single-silanol-terminated (101) surface of α-cristobalite SiO₂ with a hydroxyl density of 4.9 nm⁻², etch step (*O)3SiF + HCl(g) + H2O(g) → (*O)2SiClF + *OH + H2O(g) (HCl breaking the Si-O back bond, with H2O as the proton's relay), A_cell = 1.63 nm² by HSE06-D3(BJ)//r2SCAN+rVV10 with a CCSD(T) cluster correction (remark: not checked against measurements; a better way to the gas may need less) -> desorption energy of the gaseous product 0.53 eV
Si(100)-(2×1) slab fully F-capped at the dimers, one F per dimer atom, etch step (*Si)2(*SiF)Si• + Cl2(g) → (*Si)2(*SiF)SiCl + Cl(g) (the dangling bond taking Cl from Cl2), 1.18 nm² slab cell by HSE06-D3(BJ)//r2SCAN+rVV10 (remark: not checked against measurements; other bonds change too; the path was followed in a higher electronic state) -> desorption energy of the gaseous product 1.79 eV